Calculated properties

orthorhombic La$_{3}$Ir$_{2}$Cu$_{2}$Ge$_{4}$ (space group #71)
functional: DFT (r2SCAN)
mean Bader basin volume (La): 21.9 Å³
mean Bader basin volume (Ir): 20.6 Å³
mean Bader basin volume (Cu): 18.3 Å³
mean Bader basin volume (Ge): 19.9 Å³

MgAu2Zn5 (space group Immm)
functional: DFT (r2SCAN)
energy of formation: -0.16 eV per atom

BaMoF6 (space group P-1)
functional: r2SCAN+U
elastic constant (C44): 35.2 GPa
elastic constant (C55): 29.4 GPa
elastic constant (C66): 32.1 GPa
elastic constant (C14): 8.2 GPa
elastic constant (C15): -2.5 GPa
elastic constant (C16): -0.9 GPa

tetragonal Li$_{3}$AuGa$_{2}$ (space group #141)
functional: DFT (r2SCAN)
states at the Fermi level: 0.25 per eV per atom

trigonal EuCrTeO$_{6}$ (space group #163)
functional: DFT (r2SCAN)
site moments (Eu): 6.15 μB
site moments (Cr): 2.25 μB

Sr2SnSe2S2 (space group P21/m)
functional: r2SCAN+rVV10
electron mass (along c): 0.26 m_e
electron mass (along b): 0.50 m_e
electron mass (normal to the bc plane): 3.0 m_e

tetragonal Nb$_{2}$Au$_{3}$ (space group #139)
functional: DFT (r2SCAN)
shear modulus: 57.1 GPa
Young's modulus: 155 GPa
Poisson ratio: 0.36
density: 14.8 g/cm³
hydrostatic bulk modulus: 179 GPa
universal anisotropy index: 0.35

monoclinic As$_{2}$Se$_{3}$ (arsenic(III) selenide) (space group #12)
functional: r2SCAN+rVV10
electrons per atom (filled shells, As 4s): 1.9
band centre from the valence band top (filled shells, As 4s): -10.33 eV
electrons per atom (filled shells, As 4p): 2.8
electrons per atom (filled shells, Se 4p): 4.3
band centre from the valence band top (filled shells, Se 4p): -2.87 eV